Computed values

At the r²SCAN+U level, Mn3SiO4F2 (Pnma) shows an energy of formation of -2.67 eV/atom.
At the DFT-r2SCAN level, monoclinic Cu2SiS3 (at 300 K) shows a lattice thermal conductivity (a) of 4.8 W/(m K), a lattice thermal conductivity (b) of 4.2 W/(m K) and a lattice thermal conductivity (c) of 4.7 W/(m K). In experiments on it, the thermal conductivity is 1.2 W/(m K) (low-temperature allotrope, polycrystal, 298 K).
According to r²SCAN+U, CoZnSr3O6 (No. 15) has an isochoric specific heat at 298 K of 0.467 J/(g K).
At the DFT-r2SCAN level, ErAl2Ge2 (P-3m1) shows a plasma energy of 5.0 eV, a root mean square Fermi speed of 0.84 ×10⁶ m/s, a states of both spins at Fermi level of 0.27 per eV per atom, an electron phonon coupling lambda of 0.32, a transport electron phonon coupling of 0.36 and a phonon energy below which half of the transport coupling lies of 14 meV.
At the r²SCAN+rVV10 and r²SCAN level, Ag2CaSiSe4 (No. 23) (remark: signs depend on the cell's orientation) shows a piezoelectric strain coefficient (d14) of 54.4 pC/N, a piezoelectric strain coefficient (d25) of 13.7 pC/N and a piezoelectric strain coefficient (d36) of 48.0 pC/N.
According to HSE06+SOC, CuSi2P3 (No. 44) has a undoped Seebeck coefficient (c, 300 K) of 342 μV/K, a undoped Seebeck coefficient (c, 600 K) of 188 μV/K and a undoped Seebeck coefficient (c, 900 K) of 70 μV/K.
At the r²SCAN+U level, orthorhombic TiGdO3 shows a compliances at 0 K (S11) of 6.55 1/TPa, a compliances at 0 K (S22) of 5.57 1/TPa, a compliances at 0 K (S33) of 5.34 1/TPa, a compliances at 0 K (S12) of -2.59 1/TPa, a compliances at 0 K (S13) of -2.59 1/TPa and a compliances at 0 K (S23) of -0.80 1/TPa.
According to r²SCAN+SOC, Al3LuC3 (No. 194) (remark: The undoped crystal's own electrons and holes change the coefficient by 10 μV/K or more up to 10¹⁹ per cm³ at 600 K and up to 10²⁰ at 900 K, and the second set's often at heavier doping and lower temperature too. Those values, of which some even have their sign reversed, hang on the gap, and on giving electrons and holes the same relaxation time. r2SCAN usually makes a gap too narrow. HSE06 gives these bands a gap of 0.70 eV) has a undoped conductivity over relaxation time (a, 300 K) of 0.0092 ×10¹⁸ per Ω m s, a undoped conductivity over relaxation time (a, 600 K) of 0.37 ×10¹⁸ per Ω m s, a undoped conductivity over relaxation time (a, 900 K) of 1.8 ×10¹⁸ per Ω m s, a undoped conductivity over relaxation time (c, 300 K) of 0.015 ×10¹⁸ per Ω m s, a undoped conductivity over relaxation time (c, 600 K) of 0.55 ×10¹⁸ per Ω m s and a undoped conductivity over relaxation time (c, 900 K) of 2.1 ×10¹⁸ per Ω m s.
According to HSE06+SOC, electrons in Th2Re2Si2C (C2/m) has a Seebeck coefficient at 300 K (doping 1e+18 per cm³) of -16 μV/K, a Seebeck coefficient at 300 K (doping 1e+19 per cm³) of -16 μV/K, a Seebeck coefficient at 300 K (doping 1e+20 per cm³) of -20 μV/K and a Seebeck coefficient at 300 K (doping 1e+21 per cm³) of -25 μV/K.
According to r²SCAN+SOC, CB electrons in ZnCa2O3 (No. 36) has a Seebeck coefficient at 600 K (doping 1e+18 per cm³) of -473 μV/K, a Seebeck coefficient at 600 K (doping 1e+19 per cm³) of -278 μV/K and a Seebeck coefficient at 600 K (doping 1e+20 per cm³) of -110 μV/K.
According to DFT-r2SCAN, Ba2SrMoO6 (I4/m) (remark: has imaginary modes) has a static permittivity of 30.8.
According to DFT-r2SCAN, ZnZr2N (No. 63) has a nearest neighbours (Zr–N) of 2.23 Å and a nearest neighbours (Zn–Zn) of 2.59 Å.